DFT results

We ran Stillinger-Weber (force field) on ordered Zn0.8Hg0.2Se0.2Te0.8 [I-4] (remark: without LO-TO splitting) and found that its maximum zone-center phonon frequency (no LO-TO splitting) is 301 1/cm.